DFT results

[r²SCAN+rVV10] tetragonal KTaN2 [No. 129]: formation energy = -1.05 eV/atom
[r²SCAN+rVV10] Ba2SrGe2Si2Se [Ima2]: formation energy = -1.00 eV/atom
[r2SCAN] tetragonal MnGe2O6 [No. 136]: formation energy = -1.88 eV/atom
[r2SCAN] hexagonal CaHf3N4 [No. 194]: formation energy = -1.88 eV/atom
[r²SCAN+rVV10] tetragonal LiSc2Zr3Pt4AuPb2Sn3 [No. 119]: formation energy = -0.97 eV/atom
[PBEsol] orthorhombic MgTeO3 [No. 62]: formation energy = -1.78 eV/atom
[rev-vdW-DF2] Hf2N3H2 [R-3m]: formation energy = -1.21 eV/atom
[r2SCAN] CoMn3MoN5 [P63mc]: formation energy = -0.46 eV/atom